Simulation summary

AlInSb2 (P-4m2) by DFT-LDA -> lattice constant a 4.425 Å, lattice constant c 6.251 Å, density 5.227 g/cm³, mean distance to the nearest neighbour 2.682 Å
rhombohedral Pt<sub>3</sub>NiSi<sub>4</sub> (platinum nickel silicide) (No. 146) by DFT-LDA (remark: doubtful: it includes the strain energy of another functional's geometry) -> energy of formation -0.43 eV per atom